Calculated properties

Task: estimate the r²SCAN on r²SCAN+rVV10 geometries result for a slab model of the monoclinic HfO2 (-111) surface (P21/c, free-standing, 6 cation layers) (bare, doped with 1 Ta for Hf and 1 N for O per 44 Å² cell, dopants in the second cation layer) (remark: the same calculation in r2SCAN+rVV10 missed its lab check).
Answer: segregation energy from the film's middle (negative if favorable) -0.219 eV per Ta

Q: What does DFT-PBEsol give for tetragonal P42/nmc Hf0.5Zr0.5O2 with Lu substituting 6.25% of the cation sites and charge-compensating vacancies on 1.56% of the O sites (on a (111) polar-phase template at -2% epitaxial strain, in its own energetically favored orientation, one Hf15Zr15Lu2O63 quasirandom configuration) (remark: not checked against measurements; the tetragonal cell is distorted, and is tetragonal only on average)?
A: The calculated bandgap (counting any defect levels) is 4.1 eV.

Task: estimate the detailed balance with unit sticking on optB88-vdW//rev-vdW-DF2 result for the CH3I/Ir(111) adsorption system (remark: the same calculation in rev-vdW-DF2 missed its lab check on binding energies).
Answer: log10 of the desorption rate constant in s⁻¹ at 200 °C 4.7, log10 of the desorption rate constant in s⁻¹ at 300 °C 6.5 and log10 of the desorption rate constant in s⁻¹ at 400 °C 7.7

Q: What does transition-state theory on r²SCAN+rVV10 give for the reaction O-H* + Ru(tmm)(CO)3 → O-Ru(CO)3(tmm·H)* (Ru(tmm)(CO)3 = tricarbonyl(trimethylenemethane)ruthenium) on a-TiO2 with a surface OH coverage of 4.1 per nm² (1.46 nm² periodic slab, gas held at 10 Pa) (remark: this method missed its lab check on sticking probabilities; one patch of a glass that a learned potential made; the product can fall back, so it assumes a further step that takes 1 s)?
A: The lg(r_net / s⁻¹) per site, competing pathways excluded, T = 150 °C is -4.9, the lg(r_net / s⁻¹) per site, competing pathways excluded, T = 250 °C is -4.3, the lg(r_net / s⁻¹) per site, competing pathways excluded, T = 350 °C is -5.4 and the lg(r_net / s⁻¹) per site, competing pathways excluded, T = 450 °C is -6.6.